DFT results

r²SCAN+rVV10 predicts that Bi2In3S7 [Cmc21] has a bulk modulus of 60 GPa.
r²SCAN+rVV10 gives NiAs-type BaO a bulk modulus of 78 GPa. In experiments on BaO (halite, Fm-3m), the bulk modulus is 66.2 GPa (isothermal).
DFT-r2SCAN gives KIrO2 [R-3m] a bulk modulus of 135 GPa.
DFT-r2SCAN predicts that monoclinic Fe5As2Te2 [C2/m] has a bulk modulus of 63 GPa.
DFT-r2SCAN predicts that orthorhombic Sm2HfN3 [Fddd] has a bulk modulus of 193 GPa.
DFT-r2SCAN predicts that Nb6AgTe [Cmcm] has a bulk modulus of 119 GPa.
r²SCAN+rVV10 predicts that In2TiO5 [Cmcm] has a bulk modulus of 174 GPa.
DFT-r2SCAN gives orthorhombic LuTa3O9 [Pmc21] a bulk modulus of 128 GPa.